Simulation summary

Q: What does optB88-vdW//rev-vdW-DF2 give for the reaction PhEt* + O* → cyclo[C(CH2CH2)CHCHCHCHCH]* + OH* on Ru(10-15) (PhEt: ethylbenzene) (remark: the same calculation in rev-vdW-DF2 missed its lab check)?
A: The activation energy E_a (reference: reactants adsorbed separately) is 1.58 eV.